Calculated properties

## Si$_{3}$N$_{4}$(0001) (β phase, NH$_{2}$: 6.0 nm⁻², NH: 6.0 nm⁻²), surface N atom (bonded to 2 Si, and to Hf of the adsorbate; 1.5 Å below the adsorbate-free surface's top heavy atom) beside the adsorbed product of the step N-HfCl3* + NH3 → N-HfCl2(NH2)* + HCl (earlier: HfCl4 binds at N-H and loses Cl as HCl), surface coverage 0.67 nm⁻²
PBEsol ΔSCF on r2SCAN+rVV10 geometries results
remark: its lab check passed, but had no case like this; the product may have lower forms
N 1s binding energy (referenced to the vacuum level of the adsorbate-free surface, calibrated to one measured line): 399.97 eV
N 1s binding energy shift relative to the substrate peak: -0.58 eV

## hydroxylated α-cristobalite SiO$_{2}$(101) (single silanols, 4.9 OH/nm²), N atom (in C3H9AlNO; bonded to 2 H and Al; accepting an H bond from O) of the adsorbed product of the step O-AlMe(OiPr)* + NH3 → O-Al(NH2)(OiPr)* + CH4 (earlier: AlMe2(OiPr) monomer binds at O-H and loses Me as CH4), surface coverage 0.61 nm⁻²
PBEsol ΔSCF on r2SCAN+rVV10 geometries results
remark: its lab check passed, but had no case like this; the product may have lower forms
N 1s binding energy (referenced to the vacuum level of the adsorbate-free surface, calibrated to one measured line): 404.07 eV

## bare AlN (10$\bar{1}$0) substrate, surface N atom (bonded to 2 Al, and to S of the adsorbate; 0.4 Å above the adsorbate-free surface's top heavy atom) beside reacted SF6 (split into F3S (on N) and 3 × F (on Al)), surface coverage 1.08 nm⁻²
PBEsol ΔSCF on r2SCAN+rVV10 geometries results
remark: its lab check passed, but had no case like this; other products may be lower; less sure, as electrons probably drifted into a level that the hole pulls down
N 1s binding energy (referenced to the vacuum level of the adsorbate-free surface, calibrated to one measured line): 405.21 eV
N 1s binding energy shift relative to the substrate peak: 3.85 eV